DFT results

DFT-PBEsol gives Cs2AcYTe4 (Imm2, no. 44) a formation energy per atom of -1.4 eV per atom.